Compound	System	Method	Remark	yi at T_sat(1 Torr)
gaseous Cd2(C12H28NP2Se2)2(Me)2 in the saturated vapor over solid Cd2(C12H28NP2Se2)2(Me)2 (C12H28NP2Se2 has SMILES CC(C)P(=[Se])(N=P([Se-])(C(C)C)C(C)C)C(C)C)	molecular crystal, sp. gr. P-1, Z(primitive) = 1	PBE0-D4//rev-vdW-DF2	the same calculation in rev-vdW-DF2 missed its lab check on differences between like compounds; melting and decomposition are ignored; this method overstates metal-organics' vapor pressures, on average over tenfold	6.3e-07
gaseous AlC7H16N in the saturated vapor over solid Al2(C5H10N)2(Me)4 (C5H10N has SMILES [NH-]C1CCCC1)	molecular crystal, P41212, Z = 4 (primitive cell)	PBE0-D4//rev-vdW-DF2	the same calculation in rev-vdW-DF2 missed its lab check on differences between like compounds; melting and decomposition are ignored; this method overstates metal-organics' vapor pressures, on average over tenfold	2.8e-11
gaseous Ga2(C4H11OSi)2(CH2SiMe3)4 in the saturated vapor over solid Ga2(C4H11OSi)2(CH2SiMe3)4 (C4H11OSi has SMILES C[Si](C)(C)C[O-], CH2SiMe3 has SMILES C[Si](C)(C)[CH2-])	crystal of discrete molecules packed in P-1, 2 f.u. in the primitive cell	PBE0-D4//rev-vdW-DF2	the same calculation in rev-vdW-DF2 missed its lab check on differences between like compounds; melting and decomposition are ignored; this method overstates metal-organics' vapor pressures, on average over tenfold	1
gaseous CdBr2 in the saturated vapor over solid CdBr2	layered structure, space group R-3m, 1 formula unit per primitive cell	PBE0-D4//rev-vdW-DF2	the same calculation in rev-vdW-DF2 missed its lab check on differences between like compounds; melting and decomposition are ignored; the volume may be wrong, to judge by measurements	1
gaseous Ho2C30H54O12 in the saturated vapor over solid Ho(O2CtBu)3	chain structure, space group P63/m, an ordered model of a disordered crystal	r2SCAN+rVV10//rev-vdW-DF2	the same calculation in rev-vdW-DF2 missed its lab check on differences between like compounds; melting and decomposition are ignored; the volume may be wrong, to judge by measurements; a very soft mode may overstate the entropy and pressure	0.059
gaseous Ga2(C5H9O2)2(C4H9)4 in the saturated vapor over solid Ga2(C5H9O2)2(C4H9)4 (C5H9O2 has SMILES [O-]CC1CCCO1, C4H9 has SMILES [CH2-]C(C)C)	hypothetical molecular crystal isostructural with the Al analogue, space group P-1, 1 f.u. per primitive cell	PBE0-D4//rev-vdW-DF2	the same calculation in rev-vdW-DF2 missed its lab check on differences between like compounds; melting and decomposition are ignored; this method overstates metal-organics' vapor pressures, on average over tenfold	1
gaseous HgI2 in the saturated vapor over solid HgI2	layered form in space group I41/amd, primitive cell containing 8 formula units	PBE0-D4//rev-vdW-DF2	the same calculation in rev-vdW-DF2 missed its lab check on differences between like compounds; melting and decomposition are ignored	1
gaseous AgC17H34O2P in the saturated vapor over solid Ag2(thd)2(PEt3)2	crystal of discrete molecules packed in P-1, 2 f.u. in the primitive cell	r2SCAN-D4//rev-vdW-DF2	the same calculation in rev-vdW-DF2 missed its lab check on differences between like compounds; melting and decomposition are ignored; this method overstates metal-organics' vapor pressures, on average over tenfold; a very soft mode may overstate the entropy and pressure	1
gaseous HfC14H28O5 in the saturated vapor over solid Hf2(acac)2(OiPr)6	hypothetical molecular crystal isostructural with the Zr analogue, space group P-1, 1 f.u. per primitive cell	r2SCAN+rVV10//rev-vdW-DF2	the same calculation in rev-vdW-DF2 missed its lab check on differences between like compounds; melting and decomposition are ignored	0.00029